optB88-vdW//rev-vdW-DF2 predicts that the elementary step CH2CHCHCH2* → CH2CHCCH2* + H* on O-covered Rh(211) with 5.6 preadsorbed O atoms per nm² (1.07 nm² of surface per periodic cell) (remark: the same calculation in rev-vdW-DF2 missed its lab check on clean surfaces' barriers; the layer rearranges into a higher form than its reference, and a lower one may exist; the search may have missed a lower arrangement of the layer; any barrier to entering the layer is left out) has an apparent activation barrier, referenced to the gas-phase reactant of -0.89 eV.
rev-vdW-DF2 gives the formation of 2 NH2* from N2H4* on Ru(0001) at a precoverage of 5.9 C2H5 nm⁻² (1.02 nm² of surface per periodic cell) (remark: this method missed its lab check on clean surfaces' barriers; any barrier to entering the layer is left out) an apparent activation barrier, referenced to the gas-phase reactant of -0.20 eV.
optB88-vdW//rev-vdW-DF2 gives the reaction MoHCp(CO)3* → MoHCp(CO)2* + CO* on Mo(110) precovered with 11.4 O per nm² (1.75 nm² of surface per periodic cell) (remark: the same calculation in rev-vdW-DF2 missed its lab check on clean surfaces' barriers; the layer has a lower arrangement that the search missed) an apparent activation barrier, referenced to the gas-phase reactant of -2.30 eV and a ΔEa,app (covered − clean), with gas-phase reference states of 2.92 eV.
RPBE//rev-vdW-DF2 predicts that the formation of CHOH* and O* from HCOOH* on the Ir(211) slab with EtCp preadsorbed at a surface density of 1.6 nm⁻² (1.82 nm² of surface per periodic cell) (remark: any barrier to entering the layer is left out) has an apparent activation barrier, referenced to the gas-phase reactant of 0.42 eV.